First-principles data

1. Cl substituting for Cu at the metastable form of the coincidence interface of Al-terminated θ-CuAl2(001) with Ta-terminated WC-type TaN(0001), substituting on the most open Cu site, one solute atom per 1.08 nm², matched at 3:15 surface cells, rotated by 15°, TaN strained by 0.1% and -3.7%: DFT (r2SCAN) (remark: not checked against measurements; an idealized interface, with no sites tried inside the TaN; the clean interface may be only metastable; may depend strongly on the coverage) segregation energy from its most stable form, off the lattice sites beside an empty Cu site, in bulk CuAl2 (negative if bound) -1.31 eV
2. S replacing Cu at the (101)[010] STGB in θ-CuAl2, 1 solute atom per 0.92 nm²: DFT-PBEsol (remark: not checked against measurements; a lower structure of the clean boundary exists; the solute relaxes over 1 Å off that site) segregation energy from its most stable form, off the lattice sites beside an empty Cu site, in bulk CuAl2 (negative if bound) (most stable site) -0.61 eV